- Sc3CAs (Cmcm): DFT-r2SCAN volume 17.3 Å³/atom
- monoclinic C9H4Br3N (P21/c, monoclinic): r²SCAN+rVV10 nearest neighbours (C–H) 1.08 Å, nearest neighbours (C–N) 1.31 Å, nearest neighbours (C–C) 1.37 Å, nearest neighbours (C–Br) 1.89 Å
- Tl3La3ZrS8 (R-3m): r²SCAN+rVV10 field gradient Vzz (Zr) 0.66 ×10²¹ V/m², field gradient's asymmetry (Zr) 0.00, quadrupole coupling size (Zr) 2.82 MHz, highest NQR line (Zr) 0.846 MHz
- orthorhombic MoCoP (Pnma, orthorhombic): DFT-r2SCAN states at the Fermi level per eV per atom of its element (Mo 4d) 0.58, states at the Fermi level per eV per atom of its element (Co 3d) 0.38, states at the Fermi level per eV per atom of its element (P 3p) 0.049